First-principles data

With a mean-field microkinetic model on RPBE//rev-vdW-DF2 (worse than guessing on published processes), we obtain for Ru thermal ALD on Ru(10-15) with Ru(DMBD)(CO)3 as the precursor and NH3 as the co-reactant (doses: 10 Pa for 2 s then 100 Pa for 10 s, with 5 s purges, dmbd: 2,3-dimethylbutadiene) (remark: this model missed its lab check; every site acts as a step edge in the model; the model has no sink for the precursor's carbon, so any that stays limits growth; near this end, growth that counts as self-limited may still rise with the dose) an ALD window lower temperature limit, 50–400 °C scan of 375 °C. With a mean-field microkinetic model on r²SCAN+rVV10//rev-vdW-DF2 (worse than guessing on published processes), we obtain for thermal ALD of rhodium on (111)-oriented rhodium by consecutive exposures to Rh(C2H4)2(acetylacetonate), O2 and NH3 (doses: 10 Pa for 2 s then 100 Pa for 10 s then 100 Pa for 10 s, with 5 s purges, acac: acetylacetonate) (remark: this model missed its lab check; depends on steps whose barriers are unknown; the model has no sink for the precursor's carbon, so any that stays limits growth; the slab's lower magnetic state isn't used) an ALD window lower temperature limit, 50–400 °C scan of 200 °C. With a mean-field microkinetic model on rev-vdW-DF2 (worse than guessing on published processes), we obtain for Mo thermal ALD on Mo(110) (precursor: Mo(C5H5)2H2, reactant: O3) (doses: 10 Pa for 2 s then 100 Pa for 10 s, with 5 s purges) (remark: this model missed its lab check; the model has no sink for the precursor's carbon, so any that stays limits growth; saturation is unsure, as dense layers rebuild the surface; rests on which adsorbates are assumed to crowd each other; the precursor may go on decomposing, so the real window may end far lower; the film may be impure) an ALD window lower temperature limit, 50–400 °C scan of 375 °C. Calculations on three-step thermal ALD of Ir on Ir(111) ([Ir(cod)(EtCp)] → O3 → H2) (doses: 10 Pa for 2 s then 100 Pa for 10 s then 100 Pa for 10 s, with 5 s purges, cod: 1,5-cyclooctadiene) with a mean-field microkinetic model on rev-vdW-DF2 (worse than guessing on published processes) (remark: this model missed its lab check; the model has no sink for the precursor's carbon, so any that stays limits growth; rests on which adsorbates are assumed to crowd each other; the precursor may go on decomposing, so the real window may end far lower; the film may be impure; near this end, the cycles swing, perhaps falsely, and their mean is taken) yield an ALD window lower temperature limit, 50–400 °C scan of 300 °C. With a mean-field microkinetic model on optB88-vdW//rev-vdW-DF2 (worse than guessing on published processes), we obtain for thermal ALD of NiSi2 on Si-terminated NiSi2(111) from Ni(CH2CHCH2)Cp, then SiH3N(CH3)2 (doses: 10 Pa for 2 s then 100 Pa for 10 s, with 5 s purges) (remark: this model missed its lab check; growth from the precursor alone may be false; the model has no sink for the precursor's carbon, so any that stays limits growth) an ALD window lower temperature limit, 50–400 °C scan of 275 °C. With a mean-field microkinetic model on r²SCAN+rVV10//rev-vdW-DF2 (worse than guessing on published processes), we obtain for thermal-mode ALD of MoSi2, step 1 MoF5, step 2 SiH4, step 3 H2, on the Si-terminated tetragonal MoSi2(112) growth surface (doses: 10 Pa for 2 s then 100 Pa for 10 s then 100 Pa for 10 s, with 5 s purges) (remark: this model missed its lab check; growth from the precursor alone may be false; saturation is unsure, as dense layers rebuild the surface; a dose's limit may be the assumed depth at some temperatures; near this end, the outcome rests on a by-product's vapour pressure, which is very unsure; near this end, growth that counts as self-limited may still rise with the dose) an ALD window lower temperature limit, 50–400 °C scan of 300 °C. With a mean-field microkinetic model on r²SCAN+rVV10//rev-vdW-DF2 (worse than guessing on published processes), we obtain for thermal TiSi2 ALD with TiI4 as the precursor followed by SiH4 and then H2 as co-reactants on the Si-terminated (111) face of C54 TiSi2 (doses: 10 Pa for 2 s then 100 Pa for 10 s then 100 Pa for 10 s, with 5 s purges) (remark: this model missed its lab check; some by-products' volatility is assumed; saturation is unsure, as dense layers rebuild the surface) an ALD window lower temperature limit, 50–400 °C scan of 300 °C and a T_max of the ALD window (temperature scan from 50 to 400 °C) of 400 °C. With a mean-field microkinetic model on optB88-vdW//rev-vdW-DF2 (worse than guessing on published processes), we obtain for thermal PtSi ALD on PtSi(011) (Si termination, b < a < c) with Pt(PF3)4 precursor followed by Si3H8 co-reactant (doses: 10 Pa for 2 s then 100 Pa for 10 s, with 5 s purges) (remark: this model missed its lab check; growth from the precursor alone may be false; its growth probably isn't truly self-limited; saturation is unsure, as dense layers rebuild the surface) an ALD window lower temperature limit, 50–400 °C scan of 175 °C and a T_max of the ALD window (temperature scan from 50 to 400 °C) of 250 °C.